DFT results

We ran DFT-r2SCAN on AgBaLaTeO₆ in F4̄3m, no. 216 and found that its formation energy is -2.01 eV/atom.
We ran DFT-PBE on SnGeO$_4$ in Imm2 and found that its formation energy is -1.55 eV/atom.